{"formula": "Mg2SnS4", "sg": "I-42m", "case": "(100) in-plane biaxial strain of +3.6%", "xc": "DFT (LDA)", "volume [Å³/atom]": 24.3}
{"formula": "MoS2", "sg": "P-6m2", "xc": "DD-RSH-CAM", "computed band gap [eV]": 1.68}
{"formula": "Hf4C3N", "sg": "Cmmm", "xc": "DFT-r2SCAN", "volume [Å³/atom]": 12.2}
{"formula": "MoOBr2", "sg": "C2/m", "xc": "PBEsol+DMFT", "largest lasting moment of a d shell in the paramagnet [μB]": 0.232, "largest instantaneous moment of a d shell [μB]": 1.720, "mass enhancement of the quasiparticles": 1.268}
{"formula": "LiRuSi2O6", "sg": "R3", "xc": "vdW-DF2", "magnetic moment [μB/atom]": 0.10}
{"formula": "α-WB", "sg": "I41/amd", "xc": "optPBE-vdW", "formation energy [eV/atom]": -0.31, "experiment": "formation enthalpy = -17 kcal/mol (298 K)"}
{"formula": "GaBN2", "sg": "P-4m2", "xc": "SCAN+rVV10", "electron effective mass [m_e]": 0.46}
{"formula": "ZnTiF6", "sg": "R-3", "xc": "DFT (LDA)", "computed smallest direct gap [eV]": 4.198}
{"formula": "Nb2BiS6", "sg": "C2/m", "case": "-1.5% biaxial strain in the (001) plane, other dimensions held", "xc": "DFT-r2SCAN", "density of states within about 0.2 eV of the Fermi level [states/eV per atom]": 0.147, "energy relative to the unstrained cell [meV/atom]": 5.644, "mean in-plane stress, positive in tension [GPa]": -2.626}
{"formula": "NaSrGeNbO6", "sg": "F-43m", "case": "at the lattice parameters of NaSrSnNbO6", "xc": "BEEF-vdW", "computed band gap [eV]": 1.91}
{"formula": "MgSnSe2", "sg": "P4/nmm", "xc": "WC", "remark": "doubtful: it includes the strain energy of another functional's geometry", "formation energy [eV/atom]": -0.81}
{"formula": "Ti3MoSi4C8", "sg": "R3m", "xc": "DFT-r2SCAN", "formation energy [eV/atom]": -0.14}
{"formula": "Fe2Ni7", "sg": "P-62m", "xc": "DFT-r2SCAN", "lattice constant a [Å]": 6.791, "lattice constant c [Å]": 2.446, "density [g/cm³]": 8.882, "mean distance to the nearest neighbour [Å]": 2.391, "shortest distance from Fe to its first shell of neighbours [Å]": 2.362, "longest distance from Fe to its first shell of neighbours [Å]": 2.503}
{"formula": "Cd3Al2O6", "sg": "R3m", "xc": "DFT-HSE06", "computed smallest direct gap [eV]": 1.240}
{"formula": "Ca3Fe2CuO8", "sg": "Pmmm", "xc": "DFT-HSE06", "computed band gap [eV]": 0.00}
{"formula": "laitakarite (Bi4Se3)", "case": "+1.2% strain applied along the [11-20] axis", "xc": "rVV10", "energy relative to the unstrained cell [meV/atom]": 0.550, "uniaxial stress, positive in tension [GPa]": 0.532}